First-principles data

With DFT-r2SCAN, we obtain for an O atom (bonded to 1 Ga and 2 Zn; to 2 Ga and 2 Zn without the defect; 2.13 Å from the defect) at an O vacancy (charge 0; the missing O was bonded to 2 In, 1 Ga and 1 Zn; nearest metals Zn at 1.5 Å, In at 1.9 Å, Ga at 2.1 Å, In at 3.0 Å and Ga at 3.6 Å) in a-InGaZnO$_4$ (cooling rate 3 K/ps) (remark: such values missed their lab check; a learned potential made the glass; includes a lasting rearrangement of the glass) a ¹⁷O quadrupolar coupling constant C_Q of 6.01 MHz and a η (EFG) of 0.60.
Calculations on an O atom (bonded to 1 In and 3 Zn; 2.87 Å from the defect) at an O vacancy (charge +2; the missing O was bonded to 4 In; nearest metals In at 2.2 Å, In at 2.5 Å, In at 2.6 Å, In at 2.6 Å and Zn at 2.9 Å) in amorphous In-Zn-O with In:Zn = 1:3 with HSE06 on r²SCAN geometries (remark: such values missed their lab check; a learned potential made the glass) yield a ¹⁷O quadrupolar coupling constant C_Q of -2.30 MHz.
Calculations on an O atom (bonded to 1 In, 1 Ga and 1 Zn; 3.13 Å from the defect) at interstitial H (charge -1; as a hydroxyl; nearest metals Zn at 2.5 Å, Ga at 2.8 Å, In at 2.8 Å, In at 3.0 Å and In at 3.0 Å) in amorphous In-Ga-Zn oxide (In:Ga:Zn = 2:1:1) with LAK on r²SCAN geometries (remark: such values missed their lab check; a learned potential made the glass; it may ionize in a larger cell; metals trap two of the electrons, and in HSE06 such forms are almost never as stable as charge +1) yield a ¹⁷O quadrupolar coupling constant C_Q of 3.73 MHz.
With r²SCAN with semicore states, we obtain for an O atom (bonded to 1 Ga and 2 Zn at 1.82 to 1.94 Å) in amorphous In-Ga-Zn oxide (In:Ga:Zn = 1:1:4) (defect-free, quenched sample 4) (remark: such values missed their lab check; a learned potential made the glass) a ¹⁷O quadrupolar coupling constant C_Q of 5.48 MHz.
With DFT-r2SCAN, we obtain for an O atom (bonded to 2 In and 2 Zn; 2.63 Å from the defect) at interstitial H (charge -1; as H on metal; nearest metals Zn at 1.9 Å, In at 2.0 Å, In at 2.2 Å, Zn at 3.2 Å and Ga at 3.3 Å) in amorphous In-Ga-Zn oxide (In:Ga:Zn = 5:1:6) (remark: such values missed their lab check; a learned potential made the glass; usually not the lowest form at this charge) a ¹⁷O quadrupolar coupling constant C_Q of -3.58 MHz and a η (EFG) of 0.83.
Calculations on an O atom (bonded to 1 Ga and 3 Zn; 2.87 Å from the defect) at an O vacancy holding two H (charge +2; as one H on metal and a hydroxyl; the missing O was bonded to 1 Ga and 3 Zn; nearest metals Ga at 1.9 Å, Zn at 1.9 Å, Zn at 2.1 Å, Zn at 2.8 Å and Zn at 3.3 Å) in amorphous Ga-Zn oxide (Ga:Zn = 1:2) with LAK on r²SCAN geometries (remark: such values missed their lab check; a learned potential made the glass) yield a ¹⁷O quadrupolar coupling constant C_Q of 3.35 MHz.
Calculations on an O atom (bonded to 3 In at 2.04 to 2.08 Å) in amorphous In-Ga-O with In:Ga = 1:1 (undefected host, quenched structure no. 2) with HSE06 on r²SCAN geometries (remark: such values missed their lab check; a learned potential made the glass) yield a ¹⁷O quadrupolar coupling constant C_Q of 6.22 MHz.
With LAK on r²SCAN geometries, we obtain for an O atom (bonded to 1 Ga and 2 Zn; 3.27 Å from the defect) at an O vacancy (charge +2; the missing O was bonded to 1 Ga and 2 Zn; nearest metals Ga at 1.9 Å, Zn at 2.9 Å, Ga at 2.9 Å, Zn at 3.0 Å and Zn at 3.1 Å) in amorphous Ga-Zn-O with Ga:Zn = 2:1 (remark: such values missed their lab check; a learned potential made the glass) a ¹⁷O quadrupolar coupling constant C_Q of 4.93 MHz.
With HSE06 on r²SCAN geometries, we obtain for an O atom (bonded to 1 In and 2 Ga; 3.81 Å from the defect) at an O vacancy holding one H (charge -1; as H on metal; the missing O was bonded to 3 In; nearest metals In at 1.7 Å, In at 2.1 Å, In at 2.3 Å, Ga at 3.0 Å and Zn at 3.1 Å) in In-Ga-Zn oxide (amorphous, 4:2:3 metal atomic ratio) (remark: such values missed their lab check; a learned potential made the glass; it may ionize in a larger cell; metals trap two of the electrons, and in HSE06 such forms are almost never as stable as charge +1) a ¹⁷O quadrupolar coupling constant C_Q of 5.32 MHz.
Calculations on an O atom (bonded to 1 In and 3 Ga; 3.10 Å from the defect) at interstitial H (charge +1; as a hydroxyl; nearest metals In at 2.8 Å, Ga at 2.9 Å, In at 2.9 Å, In at 3.1 Å and In at 3.1 Å) in amorphous In-Ga oxide (In:Ga = 3:1) with HSE06 on r²SCAN geometries (remark: such values missed their lab check; a learned potential made the glass; includes a lasting rearrangement of the glass) yield a ¹⁷O quadrupolar coupling constant C_Q of 4.35 MHz.
With LAK on r²SCAN geometries, we obtain for an O atom (bonded to 1 In and 2 Zn; to 2 In and 2 Zn without the defect; 2.75 Å from the defect) at interstitial H (charge -1; as a hydroxyl; nearest metals Zn at 2.5 Å, Zn at 2.5 Å, Zn at 2.6 Å, In at 2.7 Å and In at 2.7 Å) in In-Ga-Zn oxide (amorphous, 2:1:3 metal atomic ratio) (remark: such values missed their lab check; a learned potential made the glass; metals trap two of the electrons, and in HSE06 such forms are almost never as stable as charge +1; includes a lasting rearrangement of the glass) a ¹⁷O quadrupolar coupling constant C_Q of 3.73 MHz.
With LAK on r²SCAN geometries, we obtain for an O atom (bonded to 1 In, 1 Ga and 1 Zn; 2.51 Å from the defect) at an O vacancy holding one H (charge +1; as H on metal; the missing O was bonded to 3 Ga; nearest metals Ga at 1.7 Å, Ga at 1.9 Å, Ga at 2.0 Å, Zn at 3.5 Å and Zn at 3.5 Å) in In-Ga-Zn oxide (amorphous, 1:3:2 metal atomic ratio) (remark: such values missed their lab check; a learned potential made the glass) a ¹⁷O quadrupolar coupling constant C_Q of 5.17 MHz.
With HSE06 on r²SCAN geometries, we obtain for an O atom (bonded to 1 Ga and 2 Zn; 2.59 Å from the defect) at interstitial H (charge -1; as a hydroxyl; nearest metals Ga at 2.3 Å, Zn at 2.5 Å, Zn at 2.8 Å, Zn at 2.9 Å and Zn at 3.0 Å) in amorphous Ga-Zn-O with Ga:Zn = 1:1 (remark: such values missed their lab check; a learned potential made the glass; metals trap two of the electrons, and in HSE06 such forms are almost never as stable as charge +1; includes a lasting rearrangement of the glass) a ¹⁷O quadrupolar coupling constant C_Q of 4.78 MHz.
Calculations on an O atom (bonded to 1 In, 1 Ga and 1 Zn at 1.91 to 2.17 Å) in In-Ga-Zn oxide (amorphous, 1:1:2 metal atomic ratio) (undefected host, quenched structure no. 4) with DFT-r2SCAN (remark: such values missed their lab check; a learned potential made the glass; the sign means little, as η is near 1) yield a ¹⁷O quadrupolar coupling constant C_Q of -2.14 MHz and a η (EFG) of 0.90.
Calculations on an O atom (bonded to 1 In and 3 Zn; 3.88 Å from the defect) at interstitial H (charge +1; as a hydroxyl; nearest metals Ga at 2.3 Å, Ga at 2.5 Å, Zn at 2.7 Å, Ga at 3.3 Å and In at 3.3 Å) in In-Ga-Zn oxide (amorphous, 2:1:2 metal atomic ratio) with LAK on r²SCAN geometries (remark: such values missed their lab check; a learned potential made the glass; includes a lasting rearrangement of the glass) yield a ¹⁷O quadrupolar coupling constant C_Q of -1.71 MHz.
With DFT-r2SCAN, we obtain for an O atom (bonded to 2 In and 2 Zn; 3.77 Å from the defect) at an O vacancy holding one H (charge -1; as H on metal; the missing O was bonded to 2 Ga and 2 Zn; nearest metals Ga at 1.3 Å, Zn at 1.8 Å, Zn at 2.0 Å, Zn at 3.1 Å and Ga at 3.6 Å) in amorphous In-Ga-Zn oxide (In:Ga:Zn = 1:3:6) (remark: such values missed their lab check; a learned potential made the glass; metals trap two of the electrons, and in HSE06 such forms are almost never as stable as charge +1; includes a lasting rearrangement of the glass) a ¹⁷O quadrupolar coupling constant C_Q of 3.20 MHz and a η (EFG) of 0.14.
Calculations on an O atom (neighbours Ga at 1.87 Å (which has 5 O), Zn at 1.92 Å (4 O), In at 2.04 Å (5 O); 2.71 Å from the defect) at an O vacancy (charge 0; the missing O was bonded to 1 In and 2 Ga; nearest metals In at 1.6 Å, Ga at 1.7 Å, Ga at 2.1 Å, Ga at 3.5 Å and Ga at 3.7 Å) in In-Ga-Zn oxide (amorphous, 1:2:1 metal atomic ratio) with HSE06 on r²SCAN geometries (remark: such values missed their lab check; a learned potential made the glass) yield a ¹⁷O quadrupolar coupling constant C_Q of 5.46 MHz and a η (EFG) of 0.61.